Simulation summary

CsKCa2As2 (P4mm), on the lattice of CsKCa2P2 by DFT (PBEsol) → static dielectric constant 12.2
Na2MgZrS4 (P2/m) by DFT (PBEsol) (remark: doubtful) → static dielectric constant 24.3
MgB2S4 (I4/m) by DFT (PBEsol) → static dielectric constant 14.3
ordered Sc0.5In0.5N (R-3m) by DFT (PBEsol) → static dielectric constant 42.9